* Ca2Li4MgN6Si2 (space group C2/m, No. 12), carbon substituting for nitrogen (C_{N}), 4i site at (0.38, 0, 0.69): r2SCAN with HSE06 band edges zero-phonon transition energy for electron capture by the q = 0 defect 2.97 eV, dFC (electron capture, initial charge state 0) 0.75 eV, average vibrational quantum for electron capture by a centre of charge 0 79 meV, Huang–Rhys factor (lower bound) for electron capture in the 0 charge state 9.5, classical barrier for electron capture by multiphonon emission at a center of charge 0 1.63 eV, peak photon energy emitted if electron capture by the 0 charge state is radiative 2.22 eV
* Sb3Sc5 (space group Pnma, No. 62), (100) surface plane, top layer 2 Sb, then Sc and, on the other side, top layer 2 Sc, then Sb: r2SCAN average surface energy of the two slab faces 1.04 J m⁻², directionally averaged mean tensile surface stress f 0.9 N/m
* zircon-type scandium orthovanadate, vanadium self-interstitial: r2SCAN with HSE06 band edges (remark: further charges may be stable) number of unpaired spins in charge state +5 0.00, number of unpaired spins in charge state +4 1, number of unpaired spins in charge state +3 2, number of unpaired spins in charge state +2 3, number of unpaired spins in charge state +1 2
* Cd4MgTe5 (space group R3m, No. 160), vacancy on the magnesium sublattice (V_{Mg}): r2SCAN+rVV10 with HSE06 band edges number of unpaired spins in charge state +2 0.00, number of unpaired spins in charge state -1 1, number of unpaired spins in charge state -2 0.00
* Y2CoGa8 (space group P4/mmm), (001) surface, ending in YGa over 2 Ga: r2SCAN E_vac − EF 3.42 eV
* bixbyite scandium(III) oxide, scandium-vacancy-assisted migration of scandium-site calcium, 4- charge state: r2SCAN (remark: The guest and the vacancy have formal charges of one sign, so they may repel, and be kept together only by the definition) migration barrier for 3D percolation 2.44 eV, highest solute-jump saddle-point energy Esp 1.98 eV
* Cr2O8SnTe (space group Cmmm, No. 65), (010) surface plane, top layer 2 O, then Cr2SnTeO4, from the bulk band edges: HSE06 electron affinity 5.23 eV
* As2O8Pd3 (space group P-1, No. 2), (11-1) surface plane, top layer O, then O and As: r2SCAN Δz of surface O (positive away from the slab center) -0.12 Å
* S2Sc4Se3 (space group C2/m, No. 12): r2SCAN formation energy per atom -2.02 eV per atom
* ZrTiO4 (space group P2/c), Zr vacancy: r2SCAN with HSE06 band edges number of unpaired spins in charge state +4 0.00, number of unpaired spins in charge state +3 1, number of unpaired spins in charge state 0 2, number of unpaired spins in charge state -1 1, number of unpaired spins in charge state -2 0.00, number of unpaired spins in charge state -4 0.00
* La2(SeO3)3 (lanthanum(III) selenite) (space group Pnma, No. 62), zirconium substituting for lanthanum (Zr_{La}), in the growth environment that most promotes this defect: r2SCAN with HSE06 band edges E_f(q = +1, EF = E_VBM) -0.35 eV, E_f(q = 0, EF = E_VBM) 2.71 eV, E_f(q = -1, EF = E_VBM) 5.34 eV, E_f(q = -2, EF = E_VBM) 9.34 eV, E_f(q = -3, EF = E_VBM) 12.94 eV
* Ba2LaSbO6 (space group R-3), Ba vacancy, in the growth that favours it most: r2SCAN with HSE06 band edges (remark: further charges may be stable) E_f(q = +2, EF = E_VBM) 3.03 eV, E_f(q = 0, EF = E_VBM) 3.95 eV, E_f(q = -1, EF = E_VBM) 4.40 eV, E_f(q = -2, EF = E_VBM) 5.49 eV
* Ag2BeGeS4 (space group I-4, No. 82), antimony substituting for germanium (Sb_{Ge}): r2SCAN with HSE06 band edges ZPL energy for hole capture by the 0 charge state 1.36 eV, Franck-Condon shift dFC for capture of a hole by a center of charge 0 0.44 eV, mean phonon energy of the q → q + 1 hole-capture transition with q = 0 33 meV, lower-bound Huang-Rhys factor for capture of a hole by the defect with charge 0 13.3, classical activation barrier to radiationless hole capture at a centre of charge 0 0.49 eV, luminescence band maximum for radiative capture of a hole by the defect with charge 0 0.93 eV
* cubic perovskite monostrontium ruthenate, (210) surface plane, top layer O (out of RuO2), then SrO and, on the other side, top layer RuO (out of RuO2), then SrO: r2SCAN average surface energy of the two slab faces 1.26 J m⁻², directionally averaged mean tensile surface stress f 0.3 N/m
* As3Be2PSn2 (space group C2, No. 5), (11-1) surface plane, top layer As, then Be, from the bulk band edges: HSE06 electron affinity 3.89 eV
* MoSe16W7 (space group P-6m2, No. 187), (0001) surface plane, top layer 4 Se, then 4 W, from the bulk band edges: r2SCAN+rVV10 electron affinity 3.96 eV
* Cd3O4Zn (space group Pmn21, No. 31), lithium substituting for zinc (Li_{Zn}): DD-RSH-CAM (−1/+1) thermodynamic transition level above the valence band edge 0.93 eV, (−1/+1) thermodynamic transition level below the conduction band edge 0.98 eV
* Rb2Ga2O(BO3)2 (space group P21/c), (010) surface, ending in O over 2 O, from the bulk band edges: HSE06 valence band maximum below the vacuum level 7.58 eV
* C12H8Cl2CoN4S2 (space group P-1), (100) surface, ending in half a plane of H over CH (out of C2HS), Cl, half a plane of C, CS, H, C, N, HN, C, C, Co, C, C, HN, N, C, H, H, CS, Cl, 2 C, Cl, H, C, C2HS, 2 C, N, 2 H and CHN, from the bulk band edges: HSE06 valence band maximum below the vacuum level 5.77 eV
* ε-molybdic oxide, antimony substituting for molybdenum (Sb_{Mo}), chemical potential limit: equilibrium with host decomposition phases: r2SCAN+rVV10 with HSE06 band edges E_f(q = +3, EF = E_VBM) 0.16 eV, E_f(q = +2, EF = E_VBM) 0.21 eV, E_f(q = +1, EF = E_VBM) 1.29 eV, E_f(q = 0, EF = E_VBM) 2.38 eV, E_f(q = -1, EF = E_VBM) 4.44 eV
* zinc blende indium(III) arsenide (space group F-43m, No. 216), iridium substituting for indium (Ir_{In}), in the growth environment that most promotes this defect: r2SCAN+rVV10 with HSE06 band edges E_form (EF at midgap) 2.41 eV
* monoclinic zirconium oxide, chlorine–fluorine complex (Cl_{O}–F_{O}): HSE06 metastable (+3/+4) thermodynamic transition level above the valence band edge 0.41 eV, metastable (+3/+4) thermodynamic transition level below the conduction band edge 4.80 eV, metastable (+2/+3) thermodynamic transition level above the valence band edge 0.22 eV, metastable (+2/+3) thermodynamic transition level below the conduction band edge 4.99 eV, metastable acceptor ionization energy (−1/0) 5.17 eV, metastable (−1/0) thermodynamic transition level below the conduction band edge 0.04 eV
* Be3N2 (space group P63/mmc), (10-10) surface, ending in Be2N over Be2N2, from the bulk band edges: HSE06 electron affinity 1.06 eV
* ZnSe (space group F-43m), Zr migration by the interstitial mechanism, zinc-blende, charge +1, unpaired electrons: 3: HSE06 (remark: The search reached its limit of time before it had tried every likely hop, so a lower path is likelier than usual; If the spin changes on the way, to 1 unpaired electrons, the barrier in r2SCAN could be as low as 0.78 eV) migration barrier for 3D percolation 1.72 eV